| compound | space group | system | method | remark | ΔHf [eV/atom] |
|---|---|---|---|---|---|
| LaPrCu2O6 | R-3 | 2 + 2 superlattice | DFT-PBEsol | - | -2.12 |
| orthorhombic strontium lithium copper phosphide Sr2LiCuP2 | Pmm2, #25 | superlattice period 2 + 2 | DFT (r2SCAN) | - | -1.00 |
| monoclinic Pd2TeSeS2 | P2_1, #4 | superlattice period 2 + 2 | vdW-DF3-opt2 | doubtful: it includes the strain energy of another functional's geometry | -0.28 |
| tetragonal FePd2Ag intermetallic | P4/mmm, #123 | - | WC | doubtful: it includes the strain energy of another functional's geometry | -0.05 |
| NbFe2Pt | P4/mmm | - | DFT-PBEsol | - | -0.31 |
| cubic NbFeCo4 intermetallic | F-43m, #216 | - | PET-OMat-S (machine-learned potential) | - | -0.06 |
| tetragonal francium cesium platinum hydride FrCsPtH2 | P4/nmm, #129 | superlattice period 4 + 4 | PET-MAD-S 1.6+D3(BJ) (machine-learned potential) | - | -0.36 |
| TiNbBi | P4/nmm | - | DFT (r2SCAN) | - | -0.05 |
| orthorhombic titanium palladium silicide TiPdSi | Pnma, #62 | - | AM05 | doubtful: it includes the strain energy of another functional's geometry | -0.94 |
| tetragonal Mn2CoIrPt4 intermetallic | P4/mmm, #123 | superlattice period 2 + 2 | DFT (r2SCAN) | not the ground state; doubtful | -0.39 |
| marcasite-type ruthenium dinitride | - | - | DFT (LDA) | - | -0.06 |
| orthorhombic rubidium platinum selenide Rb2Pt3Se4 | Fmmm, #69 | - | DFT (r2SCAN) | - | -0.80 |